CuC10N3H9Cl2 (space group C2) by r2SCAN+rVV10 => Curie Weiss temperature -1.1 K
CoTa2S6 (space group C2/m) by r2SCAN+rVV10 => Curie Weiss temperature 112 K